Computed values

With HSE12, we obtain for the AlPtLa$_{2}$(11$\bar{2}$0) surface (R3m, #160) (13.6 Å film) a work function of 3.3 eV. Calculations on the SnZrHf(10$\bar{1}$0) surface (P$\bar{6}$2m, #189) (13.3 Å film) with TM yield a work function of 3.9 eV. Calculations on the MoNb$_{2}$Ti(110) surface (F$\bar{4}$3m, #216) (4.5 Å film) with mBEEF yield a work function of 4.4 eV. With rSCAN, we obtain for the (0001) surface of hcp Hf (P63/mmc) (7.5 Å film) a work function of 4.5 eV. Experiment gives Hf (P63/mmc) a work function of 3.9 eV (commercially pure, 0.2-3% Zr). Calculations on the Co$_{4}$Cr(110) surface (I4/m, #87) (11.6 Å film) with PBEsol (remark: doubtful) yield a work function of 4.5 eV. Calculations on the InCuNi$_{2}$(100) surface (I$\bar{4}$m2, #119) (5.6 Å film) with HSE06 yield a work function of 4.5 eV. Calculations on a slab cut parallel to the (100) plane of HfGeTe (about 10 Å thick, with Sn for the outermost Ge) with HSE06 (remark: doubtful) yield a work function of 4.3 eV. With PBEsol, we obtain for a slab cut parallel to the (010) plane of SnTa$_{5}$ (about 14 Å thick ({110} on the underlying cubic axes), with W for the outermost Ta) a work function of 5.1 eV. With SCAN+rVV10, we obtain for the Ni$_{4}$CaSi$_{2}$(001) surface (P4$_{2}$/mnm, #136) (9.0 Å film) a work function of 4.0 eV. With TASK, we obtain for the GaNi$_{2}$Pt(100) surface (I$\bar{4}$m2, #119) (3.7 Å film) a work function of 4.6 eV. With TASK, we obtain for the ZrSbSe(100) surface (Immm, #71) (5.6 Å film) a work function of 3.0 eV. With r2SCAN, we obtain for a slab cut parallel to the (100) plane of Al$_{2}$GaAuLa (about 9 Å thick ({100} on the underlying tetragonal axes), with In for the outermost Al) a work function of 4.0 eV. With HSE06, we obtain for a slab cut parallel to the (110) plane of Au$_{2}$La (about 8 Å thick) a work function of 3.3 eV. With PBEsol, we obtain for the Cu$_{2}$Au$_{3}$(110) surface (I4/mmm, #139) (4.0 Å film) a work function of 5.2 eV. Calculations on the Mo$_{4}$TaTi(010) surface (Cmmm, #65) (9.5 Å film) with r2SCAN yield a work function of 3.9 eV. With HSE03, we obtain for the TaTiB$_{3}$(001) surface (Cmcm, #63) (6.1 Å film) a work function of 4.3 eV. Calculations on a 2D sheet of Hf1 S2 Se2 Ta1 with PBEsol (remark: doubtful) yield a work function of 4.9 eV. With PBEsol, we obtain for the PdPtMg$_{4}$Ge$_{2}$(11$\bar{2}$0) surface (P$\bar{6}$m2, #187) (4.4 Å film) a work function of 3.9 eV. With PBEsol, we obtain for the Cu$_{2}$Ni$_{2}$Ru(11$\bar{2}$0) surface (R$\bar{3}$m, #166) (8.9 Å film) a work function of 4.6 eV. Calculations on the MoTa$_{8}$(100) surface (I4/mmm, #139) (14.7 Å film) with SG4 yield a work function of 3.7 eV. Calculations on the AgMgP(110) surface (F$\bar{4}$3m, #216) (8.6 Å film) with PBEsol yield a work function of 4.0 eV. Calculations on the AlHf$_{4}$C$_{2}$Te(11$\bar{2}$0) surface (P$\bar{6}$m2, #187) (6.7 Å film) with HSE06 yield a work function of 3.6 eV. Calculations on the InPtMg(100) surface (I4mm, #107) (5.2 Å film) with BEEF-vdW yield a work function of 4.3 eV. Calculations on the (010) surface of Sc2PdCuAl4 (Amm2) (10.3 Å film) with rev-vdW-DF2 yield a work function of 4.3 eV.